| Formula | Space group | Method | Average volume per atom [Å3/atom] |
|---|---|---|---|
| NaLa2PaSe6 | R3 | r2SCAN+rVV10 | 31 |